Simulation summary

low-density a-InGaZnO4 (ρ = 5.24 g/cm³), Ga atom (bonded to 4 O at 1.81 to 1.89 Å) (the lower in coupling of 2 such), undefected host, quenched structure no. 2 by LAK on r2SCAN geometries (remark: such values missed their lab check; a learned potential made the glass) => quadrupole interaction constant C_Q of the ⁷¹Ga nucleus -8.9 MHz